amorphous indium zinc oxide with an atomic In:Zn ratio of 2:1, In atom (bonded to 6 O; 3.47 Å from the defect) at interstitial H (charge -1; as a hydroxyl; nearest metals Zn at 2.3 Å, In at 2.5 Å, In at 2.7 Å, In at 2.8 Å and In at 2.9 Å)
functional: DFT-r2SCAN
remark: not checked against measurements; a learned potential made the glass; it may ionize in a larger cell; metals trap two of the electrons, and in HSE06 such forms are almost never as stable as charge +1; without the cell's charged background, about 0.2 eV higher per unit of positive charge; with the core hole its sign may differ
initial-state In 1s binding energy relative to the average for indium in the defect-free film: 0.03 eV
initial-state In 1s core-level binding energy shift relative to the same atom in the defect-free structure: -0.06 eV

amorphous indium zinc oxide with an atomic In:Zn ratio of 1:3, In atom (bonded to 5 O; to 6 O without the defect; 2.70 Å from the defect) at an O vacancy holding one H (charge -1; as H on metal; the missing O was bonded to 3 In and 1 Zn; nearest metals In at 1.6 Å, In at 2.0 Å, Zn at 2.3 Å, In at 2.7 Å and In at 3.6 Å)
functional: DFT-r2SCAN
remark: not checked against measurements; a learned potential made the glass; it may ionize in a larger cell; metals trap two of the electrons, and in HSE06 such forms are almost never as stable as charge +1; without the cell's charged background, about 0.2 eV higher per unit of positive charge; with the core hole its sign may differ
initial-state In 1s binding energy relative to the average for indium in the defect-free film: 0.00 eV
initial-state In 1s core-level binding energy shift relative to the same atom in the defect-free structure: 0.01 eV

amorphous InGaZnO_x (In/Ga/Zn molar ratio 2/3/1), In atom (bonded to 5 O; 3.00 Å from the defect) at an O vacancy (charge +2; the missing O was bonded to 1 In, 1 Ga and 1 Zn; nearest metals Zn at 2.3 Å, In at 2.4 Å, Ga at 2.6 Å, In at 3.0 Å and In at 3.2 Å)
functional: DFT-r2SCAN
remark: not checked against measurements; a learned potential made the glass; includes a lasting rearrangement of the glass; without the cell's charged background, about 0.2 eV higher per unit of positive charge; with the core hole its sign may differ
initial-state In 1s binding energy relative to the average for indium in the defect-free film: 0.16 eV
initial-state In 1s core-level binding energy shift relative to the same atom in the defect-free structure: 0.01 eV

In₂O₃ in the amorphous phase, In atom (bonded to 5 O; to 6 O without the defect; 2.46 Å from the defect) at an O vacancy (charge 0; the missing O was bonded to 4 In; nearest metals In at 2.0 Å, In at 2.2 Å, In at 2.5 Å, In at 2.5 Å and In at 3.4 Å)
functional: DFT-r2SCAN
remark: not checked against measurements; a learned potential made the glass; it may ionize in a larger cell; with the core hole its sign may differ
initial-state In 1s binding energy relative to the average for indium in the defect-free film: 0.15 eV
initial-state In 1s core-level binding energy shift relative to the same atom in the defect-free structure: 0.53 eV

amorphous indium zinc oxide with an atomic In:Zn ratio of 5:1, In atom (bonded to 6 O; 3.61 Å from the defect) at an O vacancy holding two H (charge +2; as one H on metal and a hydroxyl; the missing O was bonded to 2 In and 1 Zn; nearest metals Zn at 1.9 Å, In at 2.3 Å, In at 2.5 Å, Zn at 2.7 Å and In at 3.4 Å)
functional: DFT-r2SCAN
remark: not checked against measurements; a learned potential made the glass; without the cell's charged background, about 0.2 eV higher per unit of positive charge; with the core hole its sign may differ
initial-state In 1s binding energy relative to the average for indium in the defect-free film: 0.49 eV
initial-state In 1s core-level binding energy shift relative to the same atom in the defect-free structure: -0.01 eV

amorphous InGaZnO_x (In/Ga/Zn molar ratio 4/1/1), In atom (neighbours O at 2.05, 2.07, 2.16, 2.19 and 2.29 Å; nearest metal In at 3.16 Å; 1.97 Å from the defect) at an O vacancy (charge +2; the missing O was bonded to 4 In; nearest metals In at 2.0 Å, In at 2.3 Å, In at 2.5 Å, In at 2.6 Å and In at 3.1 Å)
functional: DFT-r2SCAN
remark: not checked against measurements; a learned potential made the glass; includes a lasting rearrangement of the glass; without the cell's charged background, about 0.2 eV higher per unit of positive charge; with the core hole its sign may differ
initial-state In 1s binding energy relative to the average for indium in the defect-free film: 0.36 eV
initial-state In 1s core-level binding energy shift relative to the same atom in the defect-free structure: 0.50 eV

amorphous InGaZnO_x (In/Ga/Zn molar ratio 3/2/1), In atom (bonded to 6 O; to 5 O without the defect; 2.99 Å from the defect) at an O vacancy (charge +2; the missing O was bonded to 4 In; nearest metals In at 2.2 Å, In at 2.4 Å, In at 2.5 Å, In at 2.5 Å and In at 3.0 Å)
functional: DFT-r2SCAN
remark: not checked against measurements; a learned potential made the glass; without the cell's charged background, about 0.2 eV higher per unit of positive charge; with the core hole its sign may differ
initial-state In 1s binding energy relative to the average for indium in the defect-free film: -0.31 eV
initial-state In 1s core-level binding energy shift relative to the same atom in the defect-free structure: -0.50 eV

amorphous InGaZnO_x (In/Ga/Zn molar ratio 1/1/2), In atom (bonded to 5 O; to 6 O without the defect; 2.34 Å from the defect) at an O vacancy (charge +2; the missing O was bonded to 2 In and 2 Zn; nearest metals Zn at 2.3 Å, In at 2.3 Å, In at 2.3 Å, Zn at 2.8 Å and Zn at 3.2 Å)
functional: DFT-r2SCAN
remark: not checked against measurements; a learned potential made the glass; without the cell's charged background, about 0.2 eV higher per unit of positive charge; with the core hole its sign may differ
initial-state In 1s binding energy relative to the average for indium in the defect-free film: 0.44 eV
initial-state In 1s core-level binding energy shift relative to the same atom in the defect-free structure: 0.75 eV

amorphous In-Zn oxide (In:Zn = 1:1), In atom (bonded to 6 O; 3.82 Å from the defect) at an O vacancy holding two H (charge +2; as one H on metal and a hydroxyl; the missing O was bonded to 2 In and 2 Zn; nearest metals Zn at 1.9 Å, In at 2.1 Å, Zn at 2.6 Å, In at 3.0 Å and In at 3.6 Å)
functional: DFT-r2SCAN
remark: not checked against measurements; a learned potential made the glass; without the cell's charged background, about 0.2 eV higher per unit of positive charge; with the core hole its sign may differ
initial-state In 1s binding energy relative to the average for indium in the defect-free film: 0.24 eV
initial-state In 1s core-level binding energy shift relative to the same atom in the defect-free structure: 0.00 eV

amorphous InGaZnO_x (In/Ga/Zn molar ratio 1/3/2), In atom (bonded to 6 O; 3.80 Å from the defect) at an O vacancy (charge +2; the missing O was bonded to 1 In, 2 Ga and 1 Zn; nearest metals In at 2.1 Å, Zn at 2.3 Å, Ga at 2.4 Å, Ga at 2.4 Å and In at 2.8 Å)
functional: DFT-r2SCAN
remark: not checked against measurements; a learned potential made the glass; without the cell's charged background, about 0.2 eV higher per unit of positive charge; with the core hole its sign may differ
initial-state In 1s binding energy relative to the average for indium in the defect-free film: -0.08 eV
initial-state In 1s core-level binding energy shift relative to the same atom in the defect-free structure: 0.05 eV

amorphous InGaZnO_x (In/Ga/Zn molar ratio 3/1/1), In atom (bonded to 7 O; 3.68 Å from the defect) at an O vacancy with one H 4.0 Å away (charge -1; as H on metal; the missing O was bonded to 2 In and 2 Zn; the metals nearest to the vacant site are Ga at 1.6 Å, In at 1.6 Å, Zn at 2.1 Å, Ga at 3.2 Å and Zn at 3.4 Å)
functional: DFT-r2SCAN
remark: not checked against measurements; a learned potential made the glass; it may ionize in a larger cell; metals trap two of the electrons, and in HSE06 such forms are almost never as stable as charge +1; without the cell's charged background, about 0.2 eV higher per unit of positive charge; with the core hole its sign may differ
initial-state In 1s binding energy relative to the average for indium in the defect-free film: 0.20 eV
initial-state In 1s core-level binding energy shift relative to the same atom in the defect-free structure: -0.04 eV

amorphous InGaZnO_x (In/Ga/Zn molar ratio 5/1/3), In atom (bonded to 6 O; 2.61 Å from the defect) at interstitial H (charge +1; as a hydroxyl; nearest metals Ga at 2.5 Å, In at 2.6 Å, In at 2.6 Å, In at 2.9 Å and In at 3.1 Å)
functional: DFT-r2SCAN
remark: not checked against measurements; a learned potential made the glass; without the cell's charged background, about 0.2 eV higher per unit of positive charge; with the core hole its sign may differ
initial-state In 1s binding energy relative to the average for indium in the defect-free film: 0.13 eV
initial-state In 1s core-level binding energy shift relative to the same atom in the defect-free structure: 0.16 eV

amorphous In-Zn oxide (In:Zn = 1:2), In atom (bonded to 5 O; 3.53 Å from the defect) at an O vacancy (charge 0; the missing O was bonded to 2 In and 2 Zn; nearest metals In at 1.5 Å, Zn at 1.9 Å, Zn at 2.4 Å, In at 2.5 Å and Zn at 2.9 Å)
functional: DFT-r2SCAN
remark: not checked against measurements; a learned potential made the glass; includes a lasting rearrangement of the glass; with the core hole its sign may differ
initial-state In 1s binding energy relative to the average for indium in the defect-free film: -0.24 eV
initial-state In 1s core-level binding energy shift relative to the same atom in the defect-free structure: -0.02 eV

amorphous InGaZnO_x (In/Ga/Zn molar ratio 10/1/1), In atom (bonded to 5 O; 3.06 Å from the defect) at an O vacancy (charge +2; the missing O was bonded to 4 In; nearest metals In at 2.3 Å, In at 2.5 Å, In at 2.5 Å, In at 3.1 Å and In at 3.6 Å)
functional: DFT-r2SCAN
remark: not checked against measurements; a learned potential made the glass; without the cell's charged background, about 0.2 eV higher per unit of positive charge; with the core hole its sign may differ
initial-state In 1s binding energy relative to the average for indium in the defect-free film: 0.33 eV
initial-state In 1s core-level binding energy shift relative to the same atom in the defect-free structure: 0.45 eV

amorphous In-Ga oxide (In:Ga = 3:1), In atom (bonded to 5 O and 1 H; to 6 O without the defect; 2.01 Å from the defect) at an O vacancy holding one H (charge -1; as H on metal; the missing O was bonded to 4 In; nearest metals In at 2.0 Å, In at 2.3 Å, In at 2.3 Å, In at 2.3 Å and In at 3.6 Å)
functional: DFT-r2SCAN
remark: not checked against measurements; a learned potential made the glass; it may ionize in a larger cell; metals trap two of the electrons, and in HSE06 such forms are almost never as stable as charge +1; without the cell's charged background, about 0.2 eV higher per unit of positive charge; with the core hole its sign may differ
initial-state In 1s binding energy relative to the average for indium in the defect-free film: 0.32 eV
initial-state In 1s core-level binding energy shift relative to the same atom in the defect-free structure: 0.24 eV

amorphous InGaZnO_x (In/Ga/Zn molar ratio 2/1/3), In atom (bonded to 4 O; to 6 O without the defect; 2.64 Å from the defect) at an O vacancy (charge +2; the missing O was bonded to 3 In and 1 Zn; nearest metals Zn at 2.1 Å, In at 2.2 Å, In at 2.4 Å, In at 2.6 Å and In at 3.5 Å)
functional: DFT-r2SCAN
remark: not checked against measurements; a learned potential made the glass; includes a lasting rearrangement of the glass; without the cell's charged background, about 0.2 eV higher per unit of positive charge; with the core hole its sign may differ
initial-state In 1s binding energy relative to the average for indium in the defect-free film: 0.15 eV
initial-state In 1s core-level binding energy shift relative to the same atom in the defect-free structure: 0.29 eV